First-principles data

According to DFT-PBE, TaV3 [Fm-3m] (remark: doubtful: it includes the strain energy of another functional's geometry) has an energy of mixing from V and Ta in the Im-3m structure of 46.19 meV/atom.